low-temperature LaIr₂Si₂ (001) surface, same facet, different termination | DFT-r2SCAN | surface energy 1.45 J/m2